First-principles data

r2SCAN predicts that a single interstitial In atom in a-Ru70Ta30 (relaxed from the largest voids, mean over sites) (remark: not checked against measurements; a learned potential made the glass) has an E_sol (ref. bulk In) of 0.52 eV.